Computed values

rutile TiO2 (P42/mnm, no. 136), H_i-H_i complex, charge +1, spin 1/2, about C1 symmetry, nucleus: Ti with 6 O at 1.87 to 2.03 Å, 2.87 Å from the atom with the most spin / HSE06 (remark: hardly checked against measurements for such a metal; this charge is never the stable one; much of the isotropic part may be the PAW potential's error; the orbital term is left out, and may be large) / isotropic ⁴⁷Ti hyperfine coupling a: 1.78 MHz